Simulation summary

According to PBEsol on rescaled r2SCAN geometries, a pair of fluorine atoms substituting for molybdenum in off-center positions in Mo (No. 229) (supercell of 108 sites, the two F 2.32 Å apart on sites 2.73 Å apart, no host atom adjacent to both, 4 Mo around each) (remark: the same calculation in r2SCAN missed its lab check on indium's pairs in Cu and Ag; may include binding to the vacancy beside F; the interaction reaches far, so further shells and periodic images may matter) has a binding energy (positive for attraction) of 2.010 eV.